At the GGA-PBEsol level, trigonal In6As5N [No. 157] ((10-10) plane strained biaxially by +1%) shows a lowest optical phonon at the zone centre (negative if imaginary) of 42.73 cm⁻¹. At the r²SCAN+D3(BJ) level, 1T-ZrTe2 (+1.5% [1-100] uniaxial strain) (remark: without LO-TO splitting) shows a highest zone-center phonon of 215 cm-1. According to MACE-MPA-0 (machine-learned potential), Ti5MoCo4 [P4/mmm] (-1.5% biaxial strain in the (110) plane) has a lowest optical phonon at the zone centre (negative if imaginary) of 53.27 cm⁻¹. According to HSE, tetragonal CaNi2Zn2 [No. 139] (remark: without LO-TO splitting) has a highest zone-center phonon of 226 cm-1.